First-principles data

clean (100)-oriented TiN surface, reaction CH3O3S* → CH3O2S* + O* at a full inhibitor layer of methanesulfonic acid (bound by MeSO3H → CH3SO3* + ½ H2; 5.6 per nm²), 1.78 nm² cell | transition-state theory on rev-vdW-DF2//r2SCAN+rVV10 (remark: r2SCAN+rVV10 missed its lab check on layers' densities and losses; with estimated vibrations) | forward Arrhenius activation energy at 250 °C: 1.77 eV | 250 °C rate constant in the forward direction, as log10(k/s⁻¹): -3.3 | log10(r_fwd / s⁻¹) per site at 250 °C, reverse reaction neglected: -3.3
NH2/NH-terminated amorphous Si3N4 (4.3 NH2/nm², 4.3 NH/nm²), reaction C9H22NO3Si* → C9H20O3Si + NH2* at a full inhibitor layer of (3-aminopropyl)triethoxysilane (bound by APTES → SiC9H22NO3* + H*; 1.7 per nm²), 1.16 nm² cell | transition-state theory on r2SCAN+rVV10 (remark: this method missed its lab check on layers' densities and losses; its edge-sharing tetrahedra may be unusually reactive; one patch of a glass that a learned potential made; the slab has a lower form) | forward Arrhenius activation energy at 250 °C: 2.76 eV | log10 of the forward Arrhenius prefactor in s⁻¹ at 250 °C: 12.5 | 250 °C rate constant in the forward direction, as log10(k/s⁻¹): -14.1 | log10 of the rate constant of the reverse reaction in s⁻¹ at 250 °C: -11.0 | Arrhenius activation energy for desorption of the gaseous product at 250 °C: 1.07 eV | log10 A (s⁻¹) for desorption of the gaseous product at 250 °C: 19.8
pristine Ru(0001), reaction C2H5S2* → C2H4 + HS* + S* at a full inhibitor layer of 1,2-ethanedithiol (bound by ethanedithiol → C2H5S2* + ½ H2; 3.2 per nm²), 1.57 nm² cell | transition-state theory on optB88-vdW//r2SCAN+rVV10 (remark: r2SCAN+rVV10 missed its lab check on layers' densities and losses; with estimated vibrations) | forward Arrhenius activation energy at 250 °C: 0.09 eV | 250 °C rate constant in the forward direction, as log10(k/s⁻¹): 13.0 | log10(r_fwd / s⁻¹) per site at 250 °C, reverse reaction neglected: 12.7
pristine Pt(111), reaction C6H17N2Si* → CH2* + C5H15N2Si* at a full inhibitor layer of bis(dimethylamino)dimethylsilane (bound by SiMe2(NMe2)2 → SiC6H17N2* + ½ H2; 1.2 per nm²), 1.67 nm² cell | transition-state theory on r2SCAN+rVV10 (remark: this method missed its lab check on layers' densities and losses; with estimated vibrations) | forward Arrhenius activation energy at 250 °C: 1.22 eV | log10 of the forward Arrhenius prefactor in s⁻¹ at 250 °C: 13.5 | 250 °C rate constant in the forward direction, as log10(k/s⁻¹): 1.8 | log10(r_fwd / s⁻¹) per site at 250 °C, reverse reaction neglected: 1.8
(110)-oriented Mo with a (2×1) superstructure of O in threefold hollows (one O per two surface Mo atoms), reaction C4H9S* → C4H8 + S* + H* at a full inhibitor layer of butanethiol (bound by BuSH → C4H9S* + ½ H2; 5.0 per nm²), 1.82 nm² cell | transition-state theory on optB88-vdW//r2SCAN+rVV10 (remark: r2SCAN+rVV10 missed its lab check on layers' densities and losses; with estimated vibrations) | forward Arrhenius activation energy at 250 °C: 1.27 eV | 250 °C rate constant in the forward direction, as log10(k/s⁻¹): 0.8 | log10 of the rate constant of the reverse reaction in s⁻¹ at 250 °C: 3.3 | Arrhenius activation energy for desorption of the gaseous product at 250 °C: 0.85 eV | log10 k_des (k_des in s⁻¹) for the gaseous product at 250 °C: 9.4
aminated monoclinic HfO2(001), with 3.8 bridging NH2 and 3.8 bridging OH per nm², reaction C6H6N* + H* → aniline at a full inhibitor layer of aniline (bound by aniline + NH2* → C6H6N* + NH3; 3.8 per nm²), 1.06 nm² cell | transition-state theory on rev-vdW-DF2//r2SCAN+rVV10 (remark: r2SCAN+rVV10 missed its lab check on layers' densities and losses; the slab has a lower form) | forward Arrhenius activation energy at 250 °C: 0.66 eV | 250 °C rate constant in the forward direction, as log10(k/s⁻¹): 7.0 | log10 of the rate constant of the reverse reaction in s⁻¹ at 250 °C: 6.4 | Arrhenius activation energy for desorption of the gaseous product at 250 °C: 1.37 eV | log10 k_des (k_des in s⁻¹) for the gaseous product at 250 °C: 4.8
bare Ir(111), reaction C4H9S* → C4H8 + SH* at a full inhibitor layer of butanethiol (bound by BuSH → C4H9S* + ½ H2; 5.7 per nm²), 1.59 nm² cell | transition-state theory on rev-vdW-DF2//r2SCAN+rVV10 (remark: r2SCAN+rVV10 missed its lab check on layers' densities and losses; a structure isn't fully relaxed; with estimated vibrations) | forward Arrhenius activation energy at 250 °C: 1.48 eV | 250 °C rate constant in the forward direction, as log10(k/s⁻¹): -1.0 | log10 of the rate constant of the reverse reaction in s⁻¹ at 250 °C: 6.7
pristine Cu(111), reaction C5H9O2* → C5H9O* + O* at a full inhibitor layer of pivalic acid (bound by tBuCOOH → C5H9O2* + ½ H2; 3.4 per nm²), 1.48 nm² cell | transition-state theory on optB88-vdW//r2SCAN+rVV10 (remark: r2SCAN+rVV10 missed its lab check on layers' densities and losses; with estimated vibrations) | forward Arrhenius activation energy at 250 °C: 1.81 eV | 250 °C rate constant in the forward direction, as log10(k/s⁻¹): -4.3 | log10(r_fwd / s⁻¹) per site at 250 °C, reverse reaction neglected: -4.3
disordered RuO2 layer on Ru(0001), with 3.8 OH per nm² (a model of ruthenium's native oxide), reaction C4H9S* → C4H8 + S* + H* at a full inhibitor layer of butanethiol (bound by BuSH + OH* → C4H9S* + H2O; 3.8 per nm²), 1.57 nm² cell | transition-state theory on optB88-vdW//r2SCAN+rVV10 (remark: r2SCAN+rVV10 missed its lab check on layers' densities and losses; its electronic state is in doubt; one patch of a glass that a learned potential made) | forward Arrhenius activation energy at 250 °C: 1.50 eV | 250 °C rate constant in the forward direction, as log10(k/s⁻¹): -1.1 | log10 of the rate constant of the reverse reaction in s⁻¹ at 250 °C: 5.1 | Arrhenius activation energy for desorption of the gaseous product at 250 °C: 0.76 eV | log10 k_des (k_des in s⁻¹) for the gaseous product at 250 °C: 9.5
clean C54-TiSi2(001) surface, reaction C4H9S* → C4H8 + SH* at a full inhibitor layer of butanethiol (bound by BuSH → C4H9S* + H*; 5.1 per nm²), 1.57 nm² cell | transition-state theory on r2SCAN+rVV10 (remark: this method missed its lab check on layers' densities and losses; the slab has a lower form; with estimated vibrations) | forward Arrhenius activation energy at 250 °C: 1.62 eV | log10 of the forward Arrhenius prefactor in s⁻¹ at 250 °C: 13.7 | 250 °C rate constant in the forward direction, as log10(k/s⁻¹): -1.9 | log10 of the rate constant of the reverse reaction in s⁻¹ at 250 °C: 7.3 | Arrhenius activation energy for desorption of the gaseous product at 250 °C: 0.47 eV | log10 A (s⁻¹) for desorption of the gaseous product at 250 °C: 17.0
W(110), with half a layer of O in threefold hollows (2×1), reaction C3H9Si* → CH3* + C2H6Si* at a full inhibitor layer of (dimethylamino)trimethylsilane (bound by SiMe3(NMe2) → SiC3H9* + C2H6N*; 1.2 per nm²), 1.70 nm² cell | transition-state theory on optB88-vdW//r2SCAN+rVV10 (remark: r2SCAN+rVV10 missed its lab check on layers' densities and losses; with estimated vibrations) | forward Arrhenius activation energy at 250 °C: 1.85 eV | 250 °C rate constant in the forward direction, as log10(k/s⁻¹): -4.9 | log10(r_fwd / s⁻¹) per site at 250 °C, reverse reaction neglected: -4.9
clean c-TaN(100), distorted, reaction C4H12NSi* → CH3* + C3H9NSi* at a full inhibitor layer of bis(dimethylamino)dimethylsilane (bound by SiMe2(NMe2)2 → SiC4H12N* + C2H6N*; 1.3 per nm²), 1.54 nm² cell | transition-state theory on optB88-vdW//r2SCAN+rVV10 (remark: r2SCAN+rVV10 missed its lab check on layers' densities and losses; a structure isn't fully relaxed; its electronic state is in doubt; the ideal slab's distortion is peculiar to this cell; with estimated vibrations) | forward Arrhenius activation energy at 250 °C: 1.51 eV | 250 °C rate constant in the forward direction, as log10(k/s⁻¹): -1.7 | log10(r_fwd / s⁻¹) per site at 250 °C, reverse reaction neglected: -1.7